Simulation summary

Compound & Space group & Theory & Remark & E$_{form}$ [eV/atom] \\
\hline
CsNa$_{2}$OCl & P4/mbm & HSE & doubtful: it includes the strain energy of another functional's geometry & -1.37 \\